## aqueous-phase reaction of F⁻ with the gallium silicate model cluster Si(OH)3–OGa(OH)2(H2O) that breaks the Si–O bond, 3 extra explicit H2O, [etchant] = 1 M, associative pathway
ωB97M-V/SMD//B3LYP-D4 results
remark: this method missed its lab check; includes the metal's uptake of water; the metal may hold too few waters; forms with a further bridge, which can be much lower, were left out
electronic energy of the first transition state relative to the separated reactants (Si-F forms): -36.0 kJ/mol